First-principles data

LuCo2Ge2 (I4/mmm), uniaxial strain ∥ [001]: -1.5% | HSE06 hybrid DFT | DOS within ~0.2 eV of EF 0.223 states/eV per atom | total energy per atom referenced to zero strain 2.274 meV atom⁻¹ | applied uniaxial stress (σ > 0 for tension) -3.312 GPa
BaAuSn (P63/mmc), +1.5% (11-20) biaxial strain, out-of-plane dimension fixed | GGA-PBEsol | DOS within ~0.2 eV of EF 1.089 states/eV per atom | total energy per atom referenced to zero strain 4.257 meV atom⁻¹ | direction-averaged in-plane stress σip (positive for tension) 1.384 GPa